Q: What does r2SCAN+rVV10 give for a single Ir adatom at a B step (with a triangular microfacet), with W in every second site of its edge, of Ir(111) (remark: this method missed its lab check on metal adatoms; the added element's arrangement is assumed)?
A: The adsorption energy at the base of the step, with respect to an isolated atom (negative means binding) is -6.973 eV.

Q: What does r2SCAN+rVV10 give for an isolated Rh adatom at an Ta-alloyed B-type step edge on Rh(111) (Ta in alternate edge sites) (remark: this method missed its lab check on metal adatoms; the slab's magnetism may be an artefact; the added element's arrangement is assumed)?
A: The adsorption energy at the base of the step, with respect to an isolated atom (negative means binding) is -5.505 eV.